compound; symmetry; system; method; remark; result
HfZrCS; R3m; -; MACE-MPA-0 (machine-learned potential); -; "Voigt–Reuss–Hill shear modulus 104.6 GPa; Young's modulus E in the Hill approximation 261.5 GPa; single-crystal elastic constant C11 336.1 GPa; single-crystal elastic constant C12 110.0 GPa; single-crystal elastic constant C13 96.40 GPa; single-crystal elastic constant C33 292.6 GPa"
InAl2As3; #31; -; HSE06 hybrid DFT; -; "a-axis length 4.112 Å; unit-cell edge length b 12.38 Å; unit cell dimension c 5.807 Å; ρ_calc 4.423 g cm⁻³; ⟨dNN⟩ 2.482 Å; minimum nearest-neighbour distance 2.446 Å"
La2IrPt3Si4; #115; palladium dopant on a platinum site (Pd_Pt) (4-fold site), 1/12 substitution; r2SCAN meta-GGA; -; density of states within about 0.4 eV of the Fermi energy 0.456 states/eV per atom
AuCu3; #47; -; GGA-PBEsol; -; density of states within about 0.4 eV of the Fermi energy 0.296 states/eV per atom
SrZn2InGa; #107; neutral zinc vacancy (V_Zn), 25-site supercell; HISS; -; density of states within about 0.4 eV of the Fermi energy 0.335 states/eV per atom
Nb4W3Mo4; -; slab cut parallel to the (110) plane, ~9 Å thick, indexed on the ordered crystal's axes, outermost W replaced by Co; GGA-PBEsol; -; total magnetic moment per atom 0.1 μB/atom
Mg3PtPd2Zn3; #189; tin dopant on a zinc site (Sn_Zn), 1/9 substitution; r2SCAN meta-GGA; -; "a-axis length 7.549 Å; unit cell dimension c 2.899 Å; average of the 13 shortest interatomic distances from the doping site 2.916 Å; change in cell volume per atom 2.084 %"
SnO; #29; 2D sheet, 2 ML; EV93; -; direction-averaged hole mass mh (harmonic mean) 2.343 m₀
Ba2Au3; #166; (11-20) face, 11.9-Å-thick slab; HSE06 hybrid DFT; -; density of states within about 0.2 eV of the Fermi energy 0.437 states/eV per atom
SrScCuTe3; #11; (010) face, 4.2-Å-thick slab; r2SCAN+rVV10; -; ionization potential 5.4 eV
CmPd3; #221; neutral palladium vacancy (V_Pd), 32-atom supercell, Cm-rich conditions; GGA-PBEsol; -; defect formation enthalpy ΔHf 0.5 eV
ordered ZnSe0.125Te0.875; #25; -; optPBE-vdW; -; formation energy from the elements -0.5 eV per atom
InSe; -; sheet; rSCAN; doubtful; direction-averaged hole mass mh (harmonic mean) 3.800 m₀
I; #63; neutral interstitial iodine (I_i), supercell size: 32 atoms, reference: pure elements; r2SCAN+D3(BJ); doubtful; defect formation enthalpy ΔHf 1.5 eV
TaIrCo4; #216; rhodium dopant on a cobalt site (Rh_Co), 1/16 substitution; HSE06 hybrid DFT; -; "total spin magnetic moment of the cell 30.95 Bohr magnetons; largest local magnetic moment (spin contribution) 2.137 Bohr magnetons"
Ta2MoPd; P4/mmm; (110) surface, 6.9 Å film; r2SCAN meta-GGA; -; calculated band gap 0.0 eV
ZnCdHg4S2Se4; Cm; -; PET-MAD-S 1.6+D3(BJ) (machine-learned potential); -; "S-wave velocity of the polycrystalline material 1.473 km/s; Debye temperature ΘD from the average sound velocity 165.6 K"
Hg4SiSe6; #9; bismuth dopant on a silicon site (Bi_Si), 1/4 substitution; GGA-PBEsol; doubtful; substitutional energy 1.9 eV
MgZr4Cu; P4/mmm; (101) surface, 12.1 Å film; HSE06 hybrid DFT; -; calculated band gap 0.0 eV
Ir3Rh2Cu2; Imm2; -; PET-OMAD-S (machine-learned potential); -; atomic volume 13 Å³ per atom
ordered WSe1.5Te0.5; #6; -; DFT-LDA; -; density of states within about 0.2 eV of the Fermi energy 0.186 states/eV per atom
BSe; #42; 2D sheet, 1L; DFT-LDA; -; energy of cleavage 0.1 J/m^2
WSi5C6; #3; boron dopant on a carbon site (B_C) (next to 3 Si and 1 W), 1/12 substitution; r2SCAN meta-GGA; -; "a-axis length 4.441 Å; unit-cell edge length b 4.453 Å; unit cell dimension c 7.053 Å; average of the 4 shortest interatomic distances from the doping site 1.986 Å; change in cell volume per atom 1.266 %"
FeCuO3; #148; (0001) face, 4.5-Å-thick slab; r2SCAN+rVV10; not the ground state; total magnetic moment per atom 0.6 μB/atom